one rhodium atom on an unsupported 1T-phase TiS2 monolayer with one sulfur vacancy on the upper side by r2SCAN+rVV10 (remark: this method missed its lab check) => binding energy at the global-minimum site with respect to the free atom, positive if bound 4.89 eV, transition-state energy for penetration relative to the free atom -3.50 eV, ΔE at the most stable site vs. bulk Rh 0.90 eV, saddle-point energy for Rh permeation through the sheet, relative to bulk Rh 2.28 eV, relative energy of the deepest site (zero: adatom on pristine sheet) -0.29 eV, energy difference between the penetration transition state and an adatom on the pristine sheet, positive if the transition state is higher 1.10 eV
α-cristobalite SiO2(101) with 4.9 single silanols per nm², band of the Si-O stretch of O bonded to Hf and Si (mixed with the bend of OH bonded to Hf and Si; one mode per cell) at the reacting site after the step O-HfCl3* + N2H4 → O-HfCl2(NHNH2)* + HCl (earlier: HfCl4 binds at O-H and loses Cl as HCl), 1.6 nm² cell by DFT-PBEsol (remark: not checked against measurements; the product may have lower forms; rough, from few k-points) => IR band intensity per simulation cell (sum over both field directions parallel to the surface) 340 km/mol
a Ge dangling bond (backed by two Ge and one Si) near the interface of SiO2 on relaxed Si0.25Ge0.75(001), 0.5 Å into the Si0.25Ge0.75 from interface 2 by DFT-HSE06 (remark: one site in one model; this method failed its lab check on Si and SiC) => 0/-1 CTL relative to the Si0.25Ge0.75 VBM 0.34 eV
non-crystalline Ga-Zn oxide of metal composition Ga:Zn = 5:1, Ga atom (bonded to 5 O; 2.56 Å from the defect) at interstitial H (charge +1; as a hydroxyl; nearest metals Ga at 2.5 Å, Ga at 2.5 Å, Zn at 2.5 Å, Zn at 2.5 Å and Ga at 2.6 Å) by HSE06 on r2SCAN geometries (remark: such values missed their lab check; a learned potential made the glass; includes a lasting rearrangement of the glass) => ⁷¹Ga C_Q -18.5 MHz
an interstitial O2 molecule in amorphous In-Ga-Zn oxide (In:Ga:Zn = 1:1:2), mean over sites beside voids by DD-PBE0 (remark: a learned potential made the glass; not checked against measurements, and a related check on crystals missed) => transition level (0/2-) below Ec 0.97 eV, acceptor level (0/1-) below Ec 1.00 eV, double acceptor level (1-/2-) below Ec 0.94 eV
[TaO(OH)3(H2O)2](aq) + C7H6O2(aq) = [Ta(C7H5O2)(OH)4(H2O)](aq) + H2O, ligand, in any protonation state: benzoate by ωB97M-V/C-PCM//B3LYP-D4 with no outer waters (remark: not checked against measurements, and ωB97M-V/SMD's mean absolute error on binding constants is 8.1 log units) => decadic logarithm of Keq at 25 °C 7.2
argutite (germanium dioxide), B_O center by DFT-HSE06 (remark: a charge may not be stable; the host's gap may be too narrow) => triple donor level (3+/2+) above Ev 2.87 eV, triple donor level (3+/2+) below Ec 0.93 eV, double donor level (2+/1+) above Ev 2.88 eV, double donor level (2+/1+) below Ec 0.92 eV
aqueous cleavage of the P-O bond of PO(OH)2-OPO(OH)2 (a cluster model of phosphosilicate glass) by water (helped by H3PO4), 3 additional explicit water molecules, 1 M etchant, direct pathway without adduct formation by LC-ωPBE-D3(BJ)/SMD//B3LYP-D4 (remark: this method missed its lab check; the change with temperature is unreliable) => log10 of the pseudo-first-order Eyring rate constant per bond in s⁻¹ at 80 °C and 1 mol/L etchant -5.9, log10 of the pseudo-first-order Eyring rate constant per bond in s⁻¹ at 160 °C and 1 mol/L etchant -2.2
gaseous GaF(NH2)⁻, singlet, anion of: amidofluorogallium by ωB97X-D3(BJ) => Ga partial atomic charge (Hirshfeld) -0.16 e, F partial atomic charge (Hirshfeld) -0.46 e, q_Hirshfeld(NH2 ligand) -0.39 e
amorphous multicomponent oxide with In, Ga and Zn cations in a mole ratio of 4:1:1, In atom (with a share of the trapped electrons; neighbours O at 2.11, 2.14, 2.26 and 2.35 Å; H at 2.25 Å; nearest metal In at 2.90 Å; 1.99 Å from the defect) at an O vacancy holding one H (charge -1; as H on metal; the missing O was bonded to 4 In; nearest metals In at 1.8 Å, In at 2.0 Å, In at 2.6 Å, In at 2.8 Å and In at 3.4 Å) by DFT-r2SCAN (remark: not checked against measurements; a learned potential made the glass; it may ionize in a larger cell; metals trap two of the electrons, and in HSE06 such forms are almost never as stable as charge +1; without the cell's charged background, about 0.2 eV higher per unit of positive charge; with the core hole its sign may differ) => ΔEB(In 1s, initial state) with respect to the pristine-film In average 0.21 eV, In 1s BE shift (initial state only, same atom, defective minus pristine) 0.15 eV
aluminum–thallium neutral-atom pair in isolation, state: lowest found, ratio: interaction energy / unscreened nuclear repulsion energy by scalar-relativistic r2SCAN (remark: not checked against measurements; lacks spin-orbit coupling, which matters here) => ratio of the interatomic potential to the unscreened nuclear Coulomb repulsion at 1 Å 0.00875, ratio of the interatomic potential to the unscreened nuclear Coulomb repulsion at 1.1 Å 0.00616, ratio of the interatomic potential to the unscreened nuclear Coulomb repulsion at 1.2 Å 0.00438, ratio of the interatomic potential to the unscreened nuclear Coulomb repulsion at 1.3 Å 0.00313, ratio of the interatomic potential to the unscreened nuclear Coulomb repulsion at 1.4 Å 0.00223, ratio of the interatomic potential to the unscreened nuclear Coulomb repulsion at 1.5 Å 0.00158
Si(OEt)4 adsorbed on Mo(110), with half a layer of O in threefold hollows (2×1), coverage 0.89 per nm², intact by vdW-DF2 (remark: not checked against measurements; at best metastable, as a reacted form is lower in r2SCAN+rVV10) => adsorption energy (negative if bound) -1.22 eV
gas-phase reaction LaH3 + H2O → LaH2(OH) + H2 by PBE0-D3(BJ) (remark: not checked against measurements; the reactants first form a complex; the barrier from the reactants' complex may be much higher) => apparent enthalpy barrier of the single step at 298 K, relative to infinitely separated reactants -99.1 kJ/mol, entropic term ΔS‡ of the one-step barrier at 298 K and 1 bar, measured from separated reactants -128 J/(mol K)
an adlayer of atomic B on Co(0001), 0.85 nm² cell by r2SCAN+rVV10//rev-vdW-DF2 (remark: not checked against measurements; the surface itself rearranges; at best metastable in rev-vdW-DF2; lies above a mixture of thinner and denser layers in rev-vdW-DF2; its magnetic state may differ from rev-vdW-DF2's; may be far too high, as forms that rebuild the surface were set aside) => adlayer formation energy per adsorbate at 11.8/nm², with gaseous BH3 and H2 as reference states -0.86 eV
gaseous ZrF4(SMe2), name: (dimethyl sulfide)tetrafluorozirconium by ωB97M-V//ωB97X-D3(BJ) (remark: not checked against measurements; spin-contaminated) => VDE of the anion (dissociated into weakly bound fragments) 4.19 eV
atomic H adsorbed on β-Si3N4(0001) with 6.0 Cl and 6.0 NH per nm², θ = 0.67 nm⁻² by ωB97M-V//r2SCAN+rVV10 (remark: not checked against measurements) => adsorption energy (negative if bound) 0.10 eV, adsorption energy per half H2 molecule consumed, free H2 as reference 2.45 eV